Calculated properties

We ran DFT-PBE on the (11-20) surface of anti-CdCl2-type Cs2O [R-3m] (4.1 Å film) (remark: doubtful: it includes the strain energy of another functional's geometry) and found that its surface energy is 0.08 J/m^2.
When the monoclinic GaAl3As4(010) surface [Cm] (film 4.0 angstroms in thickness) is calculated with SevenNet-l3i5 (machine-learned potential), the surface energy is 0.52 J/m^2.
We ran PET-MAD-S 1.6 (machine-learned potential) on the (100) surface of ZrPtSi2 [Pmn21] (6.1 Å film) and found that its surface energy is 1.48 J/m^2.
When the orthorhombic CoNi2Al2(010) surface [Imm2] (film 3.5 angstroms in thickness) is calculated with DFT-PBE, the surface energy is 1.88 J/m^2.
We ran DFT-PBEsol on the brookite TiO2(010) surface [Pbca] (film 13.8 angstroms in thickness) and found that its surface energy is 1.04 J/m^2. As measured, TiO2 (brookite, Pbca) has a mean surface energy of 1 J/m² (calorimetry).
We ran DFT-PBEsol on the cubic NiAl(001) surface [P213] (film 11.6 angstroms in thickness) (remark: doubtful: it includes the strain energy of another functional's geometry) and found that its surface energy is 2.19 J/m^2.
We ran PET-OMat-S (machine-learned potential) on the tetragonal LaMn2Si2(101) surface [I4/mmm] (film 7.5 angstroms in thickness) and found that its surface energy is 1.53 J/m^2.
We ran WC on the orthorhombic Si2CGe(100) surface [Pmn21] (film 5.2 angstroms in thickness) (remark: doubtful: it includes the strain energy of another functional's geometry) and found that its surface energy is 1.44 J/m^2.